Q: What does r²SCAN give for trigonal Ra4Mg4Sb3PH4 [P3m1, No. 156]?
A: The ΔH_mix relative to RaMgPH (P3m1) and RaMgSbH (P3m1) is 5.419 meV/atom.